DFT results

* Cs$_{5}$AgO$_{2}$Se in P4/mmm: r2SCAN+rVV10 hole mass (in the ab plane) 1.3 m_e
* Li$_{6}$OsO$_{6}$ in R$\bar{3}$: r²SCAN mean Bader basin volume (Li) 3.0 Å³, mean Bader basin volume (Os) 9.9 Å³, mean Bader basin volume (O) 15.3 Å³
* Zr$_{2}$Ti$_{3}$In$_{3}$ in Immm: r²SCAN (remark: metallic, and in good metals electrons carry most of the heat) bulk over shear modulus 1.99, longitudinal sound speed 4.87 km/s, transverse sound speed 2.67 km/s, mean sound speed 2.98 km/s, Debye temperature 325 K, minimum lattice thermal conductivity 0.76 W/(m K)
* Zr$_{2}$ZnGa in P2$_{1}$/m: r²SCAN interband ε2 (3 eV) 10, interband ε2 (5 eV) 9.6
* AcRePO in P4/nmm: r²SCAN volume 18.8 Å³/atom
* Cr(SeO$_{3}$)$_{2}$ in P2$_{1}$/c: r2SCAN+U shear modulus 25.2 GPa, Young's modulus 61.4 GPa, Poisson ratio 0.22, density 3.92 g/cm³, hydrostatic bulk modulus 31.4 GPa, universal anisotropy index 4.2
* SrGeSeO6 in P312: r²SCAN electron density of states mass 0.60 m_e, effective density of conduction states at 300 K 1.2e+19 per cm³, distance to the next conduction band 3.01 eV, hole mass 8.0 m_e, hole density of states mass 21 m_e, effective density of valence states at 300 K 2.4e+21 per cm³
* LaZnAsSe in R$\bar{3}$m: r2SCAN+rVV10 volume 26.5 Å³/atom
* PtSnS$_{3}$ in Pnma: r2SCAN+rVV10 states at Fermi level with spin-orbit coupling 0.06 per eV per atom
* Rb$_{5}$Br$_{4}$F in I4: r2SCAN+rVV10 hole mass (in the ab plane) 2.9 m_e, hole mass (along c) 7.5 m_e
* Sc$_{5}$Ru$_{6}$Al in Immm: r²SCAN unscreened plasma energy of free electrons 4.63 eV, least unscreened plasma energy over polarisations 3.63 eV, lowest plasmon 11.71 eV, plasmonic quality −ε1/ε2 at 633 nm 0.16, sunlight absorbed by an opaque piece 38 %, daylight through a 10 nm film 45 %
* Ta4CoSi in I422: r²SCAN log moment slope with log volume 10.7, hydrostatic bulk modulus 227 GPa
* PdCu$_{6}$ in R$\bar{3}$m: r²SCAN reflectance (450 nm) 60 %, reflectance (550 nm) 66 %, reflectance (633 nm) 70 %, reflectance (650 nm) 71 %
* Tl$_{2}$Pb$_{3}$I$_{8}$ in C2/m: r2SCAN+rVV10 mean Bader basin volume (Tl) 34.2 Å³, mean Bader basin volume (Pb) 26.8 Å³, mean Bader basin volume (I) 51.5 Å³
* Sc$_{2}$RuC$_{2}$ in P4/mbm: r²SCAN wavelength (dip in reflectance) 430 nm, reflectance (dip in reflectance) 45 %
* picromerite (K$_{2}$Mg(SO$_{4}$)$_{2}$·6H$_{2}$O): r²SCAN elastic constant (C11) 38.5 GPa, elastic constant (C12) 20.4 GPa, elastic constant (C13) 21.1 GPa, elastic constant (C22) 43.9 GPa, elastic constant (C23) 15.5 GPa, elastic constant (C33) 46.8 GPa
* YSc$_{2}$Al$_{2}$ in Cmcm: r²SCAN electrons per atom (filled shells, Y 4d) 2.3, band centre from the Fermi level (filled shells, Y 4d) -1.70 eV, electrons per atom (filled shells, Sc 3d) 1.9, band centre from the Fermi level (filled shells, Sc 3d) -1.24 eV, electrons per atom (filled shells, Al 3p) 2.4, band centre from the Fermi level (filled shells, Al 3p) -2.23 eV
* Rb$_{3}$RhF$_{7}$ in Cm: HSE sizes of the largest moments within atomic spheres (Rh) 0.62 μB
* YRhIrGa2 in I-4m2: r²SCAN (remark: metallic, and in good metals electrons carry most of the heat) bulk over shear modulus 2.63, longitudinal sound speed 4.62 km/s, transverse sound speed 2.32 km/s, mean sound speed 2.60 km/s, Debye temperature 298 K, minimum lattice thermal conductivity 0.76 W/(m K)
* Sr$_{7}$Sb$_{3}$O$_{2}$ in I4/mmm: r2SCAN+rVV10 colour CIELAB (L*) 56, colour CIELAB (a*) -3, colour CIELAB (b*) -14, colour CIELAB (C*) 14
* Fe$_{3}$Ni in P2/m: r²SCAN states at the Fermi level 0.59 per eV per atom
* Y$_{3}$Au$_{4}$Al$_{2}$ in C2/m: r²SCAN volume 21.2 Å³/atom
* AgFe$_{2}$Br$_{6}$Cl$_{2}$ in P$\bar{1}$: r2SCAN+U+rVV10 field gradient Vzz (Ag) -6.60 ×10²¹ V/m², field gradient's asymmetry (Ag) 0.06, field gradient Vzz (Fe) -5.25 ×10²¹ V/m², field gradient's asymmetry (Fe) 0.55, field gradient Vzz (Cl) 10.2 ×10²¹ V/m², field gradient's asymmetry (Cl) 0.04
* MgSn$_{4}$ in I4/mmm: r²SCAN absorption of a small sphere in water (400 to 700 nm) 11 μm²/μm³, absorption of a small sphere in water (700 to 1350 nm) 3.0 μm²/μm³